Computed values

ScMgSn (I4/mmm, No. 139) | DFT-r2SCAN | Sc–Sn nearest-neighbor distance 2.95 Å | nearest-neighbour spacing d(Mg–Mg) 3.00 Å
Ti2NbMo (Cmcm, No. 63) | DFT-r2SCAN | Ti–Mo nearest-neighbor distance 2.63 Å | Nb–Mo nearest-neighbor distance 2.84 Å
SrPtAu (Imma, No. 74) | DFT-r2SCAN | nearest-neighbour spacing d(Au–Au) 2.81 Å | Pt–Au nearest-neighbor distance 2.82 Å | Sr–Pt nearest-neighbor distance 3.27 Å
C3H5BrCuN3S (P21/c, No. 14) | r2SCAN+rVV10 | N–H nearest-neighbor distance 1.02 Å | C–H nearest-neighbor distance 1.08 Å | C–N nearest-neighbor distance 1.30 Å | C–S nearest-neighbor distance 1.70 Å | Cu–S nearest-neighbor distance 2.27 Å | Cu–Br nearest-neighbor distance 2.47 Å